When BiAs₃Sb₄Se₆Te₆ in Pm is calculated with PBEsol+D3(BJ) (remark: doubtful: it includes the strain energy of another functional's geometry), the ΔE_mix vs. Cm Bi₂Sb₂Se₃Te₃ and Cm As₂Sb₂Se₃Te₃ is 13.32 meV/atom.